Computed values

[r2SCAN+rVV10] amorphous Al2O3 surface with an OH density of 7.2 nm⁻², ethanethiol adsorbed, simulation cell cross-section 1.11 nm² (remark: not checked against measurements; one patch of a glass that a learned potential made; the slab has a lower form): molecular adsorption energy (negative if bound) = -0.85 eV
[rev-vdW-DF2//r2SCAN+rVV10] bare TiN(100) surface, (2,4-dimethylpentadienyl)(ethylcyclopentadienyl)ruthenium adsorbed on a full inhibitor layer of bis(dimethylamino)dimethylsilane (bound by SiMe2(NMe2)2 → SiC4H12N* + C2H6N*; 1.1 per nm²), simulation cell cross-section 1.78 nm² (remark: not checked against measurements; its electronic state is in doubt): molecular adsorption energy (negative if bound) = -0.61 eV
[ωB97M-V//r2SCAN+rVV10] amorphous SiO2 surface with an OH density of 4.1 nm⁻², HfCl4 adsorbed on a full inhibitor layer of pivalic acid (bound by tBuCOOH + OH* → C5H9O2* + H2O; 2.8 per nm²), less one molecule per cell,, simulation cell cross-section 1.45 nm² (remark: not checked against measurements; one patch of a glass that a learned potential made; the slab has a lower form): molecular adsorption energy (negative if bound) = -1.28 eV
[rev-vdW-DF2//r2SCAN+rVV10] amorphous HfO2 surface with an OH density of 6.7 nm⁻², tetrakis(dimethylamido)hafnium adsorbed on a full inhibitor layer of hexafluoroacetylacetone (enol) (bound by Hhfac + OH* → C5HO2F6* + H2O; 2.5 per nm²), simulation cell cross-section 1.19 nm² (remark: not checked against measurements; one patch of a glass that a learned potential made): molecular adsorption energy (negative if bound) = -0.55 eV